Simulation summary

Formula & Case & Theory & Remark & C_Q(¹¹⁵In) [MHz] \\
\hline
reduced-density amorphous InGaZnO4 (ρ = 4.75 g cm⁻³) & In atom (bonded to 5 O; 3.48 Å from the defect) at an O vacancy holding two H (charge 0; as two H on metals; the missing O was bonded to 1 In and 3 Zn; nearest metals Zn at 1.9 Å, In at 2.0 Å, Zn at 2.1 Å, Zn at 2.9 Å and Zn at 3.1 Å) & HSE06 on r2SCAN geometries & such values missed their lab check, which had only other elements; a learned potential made the glass & 257 \\